DFT results

With RPBE at r²SCAN's lattice, we obtain for O on P's site next to a vacancy of In in zinc-blende InP in F-43m (charge -2, C3v symmetry) (remark: the cell may be too small) an average distance between the defect O and its 3 neighbouring In atoms in a supercell of 64 lattice sites sampled at a single k-point of 2.207 Å.